Within N12, Rh6CoCuGa8 [I4/mmm, no. 139] (remark: doubtful: it includes the strain energy of another functional's geometry) is found to have a ΔHf of -0.68 eV per atom.

Within MACE-MPA-0 (machine-learned potential), Zr2FeIr [P4/mmm] is found to have a ΔHf of -0.52 eV per atom.

CoSnCl6 [R-3, no. 148] was studied in PBEsol, where its ΔHf equals -0.77 eV per atom.

Within MS-PBEl, Sr2In6Sn [P-3m1, no. 164] is found to have a ΔHf of -0.37 eV per atom.

InCr5S8 [C2/m, no. 12] was studied in PBEsol, where its ΔHf equals -0.66 eV per atom.

VTi5ZrN7 [R3m, no. 160] was studied in r²SCAN+rVV10 (remark: doubtful: it includes the strain energy of another functional's geometry), where its ΔHf equals -1.89 eV per atom.

NaHgSe [C2/m, no. 12] was studied in HSE06 (remark: doubtful: it relaxed to a cell whose proportions differ from the given one's by over 8%), where its ΔHf equals -0.69 eV per atom.

RaMgSbH [P3m1, no. 156] was studied in r2SCAN, where its ΔHf equals -0.85 eV per atom.

HfMo2S8 [C2/m, no. 12] was studied in r²SCAN-L (remark: doubtful: it includes the strain energy of another functional's geometry), where its ΔHf equals -0.66 eV per atom.

ScTaMoIr [F-43m, no. 216] was studied in MS-B86bl, where its ΔHf equals -0.41 eV per atom.

Within PBEsol, FeCoSi [P3m1, no. 156] is found to have a ΔHf of -0.49 eV per atom.

CaMgPd2Si2 [P-3m1] was studied in PBEsol, where its ΔHf equals -0.70 eV per atom.

Within vdW-DF3-opt2, Na2AgPS4 [I-4, no. 82] (remark: doubtful: it includes the strain energy of another functional's geometry) is found to have a ΔHf of -0.73 eV per atom.

Within PBEsol, V4C2AsSe [P-6m2, no. 187] is found to have a ΔHf of -0.64 eV per atom.

Within LDA, AgH4WNTe4 [I-4, no. 82] (remark: doubtful: it includes the strain energy of another functional's geometry) is found to have a ΔHf of -0.14 eV per atom.

Within vdW-DF2, MgCd6Te7 [R3m, no. 160] (remark: doubtful: it includes the strain energy of another functional's geometry) is found to have a ΔHf of -0.49 eV per atom.